Ta2NbMoB4 (space group Amm2), neutral B vacancy (site 3 of 3), 24-atom cell, from the pure elements
functional: HSE06
remark: doubtful: it includes the strain energy of another functional's geometry
defect formation energy: 2.33 eV